W2CrTeO12 (space group P1), neutral V(O) center (site 10 of 12), supercell of 32 atoms by GW (G0W0 from r²SCAN) -> computed widest DOS gap near the Fermi level EF 3.108 eV, computed ε(lowest unoccupied) − ε(highest occupied) 3.108 eV
FrAgSnCl6 (space group P312) by PET-MAD-S 1.6+D3(BJ) (machine-learned potential) -> atomic volume 34.1 Å^3/atom
HfZrSi2 (space group Pmc21) by MS-PBEl -> N(E) within ~0.4 eV of EF 0.280 states/eV per atom
V2GaC (space group P63/mmc), Ag(Ga) center, 1/8 substitution by hybrid DFT (HSE06) -> energy of substitution 1.36 eV
Y5CuGa4 (space group P4/mmm) by DFT (PBEsol) -> N(E) within ~0.2 eV of EF 0.624 states/eV per atom
La2NiPtSn (space group Pm) by DFT (r2SCAN) -> N(E) within ~0.4 eV of EF 0.671 states/eV per atom, ΔE_mix vs. Cmmm La2Ni2Sn and Cmmm La2Pt2Sn -20.11 meV/atom
(0001)-oriented plutonium trichloride surface (space group P63/m), 8.3 Å slab by LDA+U (remark: doubtful) -> N(E) within ~0.2 eV of EF 0.664 states/eV per atom, spin polarisation near the Fermi level 100 %
Au2ZnAl2 (space group Pmmn), (100) surface, 10.7 Å film by DFT (PBEsol) -> surface energy per unit area 1.14 J/m^2
(0 1 0)-oriented Ru2Co3Ni2 surface (space group Cm), 5.3 Å slab by DFT (PBEsol) -> N(E) within ~0.2 eV of EF 1.821 states/eV per atom, spin polarisation near the Fermi level -21.62 %, largest atomic spin magnetic moment 1.641 μ_B
(1 1 0)-oriented germanium ditelluride surface (space group I-42d), 16.4 Å slab by DFT (r2SCAN) -> computed band-gap energy 0.21 eV [experiment: GeTe2 (amorphous): optical gap = 0.85 eV (film, as-deposited by vacuum evaporation, Tauc plot)]
ZnIr2Pd5 (space group Imma) by PET-MAD-S 1.6 (machine-learned potential) -> K0 193 GPa
(1 1 0)-oriented Fe4Co3PtNi2 surface (space group P4mm), 6.0 Å slab by hybrid DFT (HSE06) -> electron work function 4.91 eV
(1 0 0)-oriented Cs4Cl3Br surface (space group I4/mmm), 10.5 Å slab by PBEsol+D3 -> computed minimum direct energy gap 4.346 eV
hexagonal Mn3Ga, Co(Ga) center, 1/6 substitution by DFT (r2SCAN) (remark: not the ground state) -> N(E) within ~0.4 eV of EF 0.670 states/eV per atom, spin polarisation near the Fermi level -46.34 %, net spin magnetisation per cell 67.88 μ_B, largest atomic spin magnetic moment 3.819 μ_B
(1 1 0)-oriented Au2Ag3Cu2 surface (space group Cmmm), 12.0 Å slab by hybrid DFT (HSE06) -> computed band-gap energy 0.00 eV
Sr2PbO4-type cadmium stannate, Pb(Cd) center, 1/8 substitution by DFT (PBEsol) -> energy of substitution 0.42 eV
TiTaAl4 (space group I-4m2), Cd(Al) center (next to 8 Al and 4 Ti), 1/16 substitution by DFT (r2SCAN) -> N(E) within ~0.4 eV of EF 0.461 states/eV per atom
PbCdSn2Te4 (space group P2/m), neutral V(Te) center (next to 1 Cd, 2 Pb and 3 Sn), 32-atom supercell, referenced to the pure elements by SOGGA (remark: doubtful: it includes the strain energy of another functional's geometry) -> ΔEf 2.11 eV
Mg6CuZn (space group I4/mmm) by DFT (r2SCAN) -> ΔEf -0.02 eV per atom
Cu3Au-type MnPt3, Ti(Mn) center, 1/8 substitution by hybrid DFT (HSE06) (remark: doubtful) -> N(E) within ~0.4 eV of EF 0.492 states/eV per atom
Mn2ZnC (space group P63/mmc), (10-10) surface, 12.2 Å film by DFT (r2SCAN) -> magnetization M 1.39 μB per atom
(11-20)-oriented LuCuSi surface (space group P63/mmc), 4.1 Å slab by hybrid DFT (HSE06) -> E_vac − E_VBM 4.18 eV
(0 0 1)-oriented Pt2Pd8Sn surface (space group C2/m), 5.9 Å slab by DFT (PBEsol) -> computed band-gap energy 0.00 eV
Ti2VSi3 (space group Amm2), (010) surface, 7.5 Å film by DFT (r2SCAN) -> surface energy per unit area 2.15 J/m^2
full-Heusler MnCo2Si, Au(Mn) center, 1/8 substitution by PBEsol+DMFT -> largest local d moment surviving at long times in the paramagnet 3.350 μ_B, largest instantaneous d-electron local moment 3.541 μ_B
Ca2Al2Se5 (space group P-3m1), Zn(Al) center, 1/8 substitution by PBEsol+D3(BJ) -> computed widest DOS gap near the Fermi level EF 0.887 eV, computed ε(lowest unoccupied) − ε(highest occupied) 0.000 eV
Y3Au2Zn (space group P4/mmm), (110) surface, 7.5 Å film by r²SCAN+SOC -> electron work function 3.43 eV
BeZn3Se4 (space group P-43m), As(Se) center, 1/16 substitution by DFT (PBEsol) -> energy of substitution 2.06 eV
Be2HgZnTe4 (space group P3m1), (11-20) surface, 4.2 Å film by HISS -> E_vac − E_VBM 6.46 eV
AlB4N5 (space group I-4) by BLYP -> computed widest DOS gap near the Fermi level EF 4.343 eV, computed ε(lowest unoccupied) − ε(highest occupied) 4.343 eV
Sr2PtZn3Ge4 (space group P-4m2), neutral Ge(Zn) center (5-fold site), 30-atom supercell, referenced to the pure elements by DFT (PBEsol) -> ΔEf 0.30 eV
scandium tantalate (space group P2/m), ultrathin sheet, 3L by rVV10 -> freestanding-film absorptance A(589 nm) 0.000 %, freestanding-film absorptance A(193 nm) 17.01 %